First-principles data

r²SCAN gives Sr3Pt2Ge2 (Immm) an EFG tensor eigenvalue Vzz for Pt of -21.3 ×10²¹ V/m², a Pt-site field-gradient asymmetry parameter of 0.61 and a Ge-site field-gradient asymmetry parameter of 0.37.

r²SCAN gives the Mössbauer hyperfine parameters of 197Au in Pd5Pt5Au2 (P-1) a ΔEQ(Au) of -0.20 mm/s, an EFG tensor eigenvalue Vzz for Au of -1.66 ×10²¹ V/m² and an Au-site field-gradient asymmetry parameter of 0.83.

r2SCAN+rVV10 with HSE06 band edges gives S on N's site in C28H16Cu2FeN12 (P-1) (site 2i at 0.2 0.79 0.02) an acceptor level (0/-1) below Ec of 0.20 eV.

r2SCAN with HSE06 band edges predicts that Sb on Sc's site in Sr2ScSbO6 (P21/c) (in the growth that favours it most) (remark: further charges may be stable) has a formation energy ΔEf with the Fermi level at the center of the bandgap of 0.52 eV.